r²SCAN+rVV10 run on α-cristobalite SiO2(101) with 4.9 single silanols per nm², reaction O-Hf(NEtMe)3* + H2O → O-Hf(NEtMe)2(OH)* + HNEtMe (co-reactant's ligand exchange; following O-H* + Hf(NEtMe)4 → O-Hf(NEtMe)3* + HNEtMe; the grafted Hf is bonded to one O and one OH of the surface), 1.63 nm² cell finished: d(Hf-O) of the new bond, product = 2.01 Å, d(H-O) of the new bond, product = 1.00 Å